* (11-20)-oriented TaHf$_2$C$_2$N surface (space group #156), 6.4 Å thick film: HSE06 calculated band-gap energy 0.00 eV
* LaRhP (space group I41md), (110) surface, 5.8 Å film: HSEsol+SOC calculated band-gap energy 0.00 eV; vs measured: bulk LaRhP (I41md): band gap = 0 eV (a metal, no gap)
* GaZnMg$_4$, (110) film, thickness ≈ 12 Å, In substituted for the outermost Ga: HSE06 calculated band-gap energy 0.00 eV
* Zn$_2$CuY$_3$Mg$_3$ (space group #189): AM05 calculated band-gap energy 0.00 eV
* (100)-oriented IrNb$_4$Ti$_4$ surface (space group #139), 9.6 Å thick film: HSEsol calculated band-gap energy 0.00 eV
* (11-20)-oriented BiSrO$_3$ surface (space group #148), 6.1 Å thick film: r2SCAN calculated band-gap energy 1.33 eV
* Y$_3$C, (11-20) film, thickness ≈ 7 Å, Lu substituted for the outermost Y: HSE06 calculated band-gap energy 0.00 eV
* (100)-oriented CuNi$_2$Ti surface (space group #59), 4.2 Å thick film: HSE06 calculated band-gap energy 0.00 eV
* (001)-oriented Ir$_2$Y$_5$ surface (space group #15), 3.5 Å thick film: r2SCAN calculated band-gap energy 0.00 eV
* Pt$_4$Pd$_4$Rh (space group #8): r2SCAN calculated band-gap energy 0.00 eV
* orthorhombic perovskite potassium niobate: HSE06 calculated band-gap energy 3.58 eV
* (010)-oriented PbLi$_2$GeS$_3$Se surface (space group #8), 13.8 Å thick film: HSE06 calculated band-gap energy 2.80 eV
* monoclinic ZnLiNaSe2(1 1 0) slab (space group C2/m, no. 12), film 3.8 angstroms in thickness: HSE06 calculated band-gap energy 3.54 eV
* CuAg3Hg2Si2S8 (space group P1): r2SCANh calculated band-gap energy 1.47 eV
* (110)-oriented Mg$_3$Ba surface (space group #225), 22.0 Å thick film: N12-SX calculated band-gap energy 0.00 eV
* (110)-oriented Sc$_2$SbTe surface (space group #123), 8.7 Å thick film: HSE06 calculated band-gap energy 0.00 eV
* Sc$_2$Te$_3$ (scandium(III) telluride) (space group #148), (11-20) facet, 10.6 Å thick film: vdW-DF-cx calculated band-gap energy 0.62 eV
* GaSe (gallium selenide) (space group #225): HSE06 calculated band-gap energy 0.00 eV; vs measured: GaSe (layered): band gap = 2.05 eV
* KLi2F3 (space group I4/mmm), (100) surface, 7.5 Å film: HSE06 calculated band-gap energy 7.78 eV
* (010)-oriented AlBN$_2$ surface (space group #7), 16.9 Å thick film: LDA calculated band-gap energy 2.72 eV
* Al$_7$CdSr$_2$ (space group #115): HSE06 calculated band-gap energy 0.00 eV
* MoV$_9$ (space group #12): HSE06 calculated band-gap energy 0.00 eV
* BaNiF$_6$ (barium hexafluoronickelate(IV)), (11-20) film, thickness ≈ 11 Å, Cl substituted for the outermost F: r2SCAN calculated band-gap energy 0.00 eV
* AcLi$_3$P$_2$ (space group #164): HSE06 calculated band-gap energy 1.24 eV